According to r2SCAN meta-GGA, a Ga atom (bonded to 5 O; 3.31 Å from the defect) at an O vacancy holding one H (charge +1; as H on metal; the missing O was bonded to 3 Ga; nearest metals Ga at 1.7 Å, Ga at 2.3 Å, Ga at 2.5 Å, Ga at 2.9 Å and Ga at 3.3 Å) in gallium zinc oxide (amorphous, 5 Ga per 1 Zn) (remark: not checked against measurements; a learned potential made the glass; without the cell's charged background, about 0.2 eV higher per unit of positive charge; with the core hole its sign may differ) has an initial-state Ga 1s core-level binding energy shift relative to the Ga average in the defect-free film of 0.21 eV and a defect-induced initial-state shift in the Ga 1s binding energy of the same atom of 0.12 eV.

At the r2SCAN meta-GGA level, a Ga atom (bonded to 4 O; 3.53 Å from the defect) at an O vacancy holding one H (charge +1; as H on metal; the missing O was bonded to 2 In and 1 Ga; nearest metals Ga at 1.9 Å, In at 2.7 Å, Ga at 3.0 Å, Ga at 3.2 Å and In at 3.2 Å) in amorphous In-Ga oxide (In:Ga = 1:2) (remark: not checked against measurements; a learned potential made the glass; without the cell's charged background, about 0.2 eV higher per unit of positive charge; with the core hole its sign may differ) shows an initial-state Ga 1s core-level binding energy shift relative to the Ga average in the defect-free film of -0.36 eV and a defect-induced initial-state shift in the Ga 1s binding energy of the same atom of 0.09 eV.